DFT results

## cubic yttrium oxide (space group Ia3̄), lithium in an interstitial position
DD-RSH-CAM results
remark: this charge state isn't settled
shortest Li–O bond length, q = +1: 1.84 Å
shortest Li–O bond length, q = -1: 1.81 Å